Formula & Space group & Case & Theory & Remark & Result \\
\hline
Cl_i defect in amorphous In-Ga oxide, cation ratio In:Ga = 1:1 & - & charge -1, as a chloride ion, with Cl bonded to Ga at 2.40 Å, Ga at 2.57 Å, In at 2.60 Å & DFT-r2SCAN & a learned potential made the glass & harmonic wavenumber of the highest localised defect vibration (host immobilised) 283 cm-1; Bader effective charge of that Cl -0.66 e \\
rock salt yttrium monoarsenide & Fm-3m, no. 225 & crystal structure from r2SCAN & PBEsol + Boltzmann transport with a constant mean free path & the same calculation in r2SCAN missed its lab check; the mean Hall coefficient's sign depends on the scattering that is assumed & initial slope dρ_H/dB of the ordinary Hall resistivity at 295 K (negative if electron-like) -8.89 ×10⁻¹⁰ m³/C \\
amorphous In-Ga-Zn oxide (In:Ga:Zn = 2:1:2) & - & O atom (bonded to 3 In and 1 Ga; 2.85 Å from the defect) at an O vacancy (charge 0; the missing O was bonded to 2 In, 1 Ga and 1 Zn; nearest metals Zn at 1.5 Å, In at 1.9 Å, Ga at 2.5 Å, In at 2.6 Å and Zn at 3.1 Å) & DFT-r2SCAN & not checked against measurements; a learned potential made the glass; with the core hole its sign may differ & initial-state O 1s core-level binding energy shift relative to the O average in the defect-free film 0.28 eV; initial-state chemical shift of the O 1s XPS binding energy from the same atom's defect-free value 0.15 eV \\
elemental silicon (Si) & - & complex of substitutional Sb and a N interstitial, charge +2, atom: Si with 1 N at 1.75 Å, 2 Si at 2.32 Å and 1 Sb at 2.69 Å, 1.7 Å from the defect & PBEsol ΔSCF on r2SCAN geometries & such values missed their lab check; one k-point can split like atoms by about 0.3 eV; the frozen core may make Si's shifts 10 to 20% too large & E$_B$(Si 2p) − E$_B$(Si 2p, perfect crystal) 1.52 eV \\
α-cristobalite SiO$_2$(101) surface with 4.9 NH$_2$ groups per nm² & - & surface O atom (bonded to 2 Si; 1.9 Å below the surface's top heavy atom; one of 20 alike) & PBEsol ΔSCF on r2SCAN+rVV10 geometries & its lab check passed, but had no case like this; one of several forms of this termination; the surface is metastable, as it has a lower form & vacuum-referenced O 1s core-level binding energy calibrated against one experimental peak 536.38 eV; E$_B$(O 1s) − E$_B$(substrate O 1s) 0.02 eV \\
polar orthorhombic (Pca21) HfO$_2$ with Ba on 3.12% of the cation sites and compensating vacancies on 1.56% of the O sites & - & uniform cation-plane-crossing switching path through Pbcm (oxygen crosses), (111) film, ε$_{biax}$ = +2%, one quasirandom Hf$_{31}$BaO$_{63}$ cell & DFT (LDA) & not checked against measurements & barrier height for polarization switching 167.7 meV per formula unit; total energy change on polarization reversal with the dopant configuration frozen 2.5 meV per formula unit; ½ΔP on switching, c-axis component 67.7 μC/cm² \\
Si dangling bond back-bonded to two Si and one O near the interface of the HfO$_2$/SiO$_2$/Si(001) stack & - & 0.5 Å into the Si from interface 4, the lower (001) face of Si against SiO2, total charge 0, reaction: Si• + H2O → Si-OH + H & HISS & one path at one site in one model; the molecule starts bonded to another atom; the released atom ends up bonded, not free; not checked against measurements & activation barrier in the forward direction 1.63 eV; reaction energy, ΔE -0.16 eV \\
NiAl & Pm-3m & free-standing 0.65 nm diameter [111] nanowire, 14 atoms per repeat, as Al7Ni7, 300 K, current along the wire & PBEsol on rescaled r2SCAN geometries & not checked against measurements & ballistic conductance at E − E$_F$ = -0.2 eV 4.99 G₀; ballistic conductance at E − E$_F$ = -0.1 eV 4.99 G₀; ballistic conductance at E − E$_F$ = +0.1 eV 6.04 G₀; ballistic conductance at E − E$_F$ = +0.2 eV 7.34 G₀ \\
In at the coincidence interface of Cu(111) with Ru(0001) & - & one solute atom per 0.72 nm², matched at 13:12 surface cells, rotated by 16.1°, Ru strained by -2.7% and -2.7% & RPBE & the same calculation in r2SCAN missed its lab check; an idealized interface, with no sites tried inside the Ru; the conductor would break within itself first & Rice-Wang strengthening energy per solute atom (positive = strengthening, negative = embrittling), solute remaining on the Ru surface -0.76 eV \\
amorphous InGaZnO$_4$ (a-InGaZnO$_4$) & - & O atom (of a hydroxyl; neighbours Zn at 2.03 Å (which has 4 O), In at 2.19 Å (5 O), Zn at 2.42 Å (5 O); H at 0.977 Å; 0.98 Å from the defect) at interstitial H (charge +1; as a hydroxyl; nearest metals Ga at 2.3 Å, Zn at 2.5 Å, Zn at 2.5 Å, In at 2.6 Å and Zn at 2.7 Å) & LAK ΔSCF on r2SCAN geometries & a learned potential made the glass; without the cell's charged background, about 0.2 eV higher per unit of positive charge & ΔE$_B$(O 1s) with respect to the pristine-film O average 1.59 eV \\
gas-phase dissociative electron attachment e⁻ + SiF3(OiPr) → SiF3⁻ + OiPr & - & - & CCSD(T)//ωB97X-D3(BJ) & not checked against measurements & 0 K thermochemical threshold energy 3.20 eV \\
h-BN & P63/mmc & interstitial W & DD-RSH-CAM & a lower state may be missing; this method missed its lab check on levels & emission linewidth at room temperature for hole capture by the 0 charge state 0.48 eV \\
the reaction Ru(dmpd)* + H* → Ru* + Hdmpd* on Ru(10-15) & - & Hdmpd: 2,4-dimethyl-1,3-pentadiene, dmpd: 2,4-dimethylpentadienyl & optB88-vdW//rev-vdW-DF2 & this method puts whole depositions too far uphill & Δ$_r$E for separately adsorbed species 0.33 eV \\
Be & P63/mmc & cleavage on the (01-12) plane, cut between atomic planes 0.44 Å apart & DFT-r2SCAN & - & surface broken bond density D$_b$ 83.3 per nm²; longitudinal modulus along the plane normal 362 GPa \\
PbAgLu & P-62m, no. 189 & crystal structure from r2SCAN & PBEsol + Boltzmann transport with a constant mean free path & the same calculation in r2SCAN missed its lab check; so anisotropic that a polycrystal's value can lie far from the mean & effective carrier density derived from the magnitude of the averaged Hall coefficient at 295 K 0.435 ×10²² cm⁻³; 295 K Hall mobility per nm of MFP 1.91 cm²/(V s) \\
rhodium aluminide (RhAl) & Pm-3m, no. 221 & fluorine displaced off-center from the rhodium lattice site & LAK + defect scattering theory & not checked against measurements; may not be converged with the cell's size & dilute-limit defect resistivity per at.% 23.7 μΩ cm per at.% \\